1. an O vacancy near the interface of amorphous ZrO2 on amorphous Al2O3, 0.3 Å into the amorphous Al2O3 from interface 2, at a site bonded to 1 Al + 2 Zr: TASK (remark: one site in one model; one charge is only metastable; the defect moves or rebonds away from this site; not converged with the cell's size; a lower structure may be missing; the same calculation in HSE06 missed its lab check) E(+2/+1) − E<sub>V</sub>, with E<sub>V</sub> of amorphous ZrO<sub>2</sub> 5.69 eV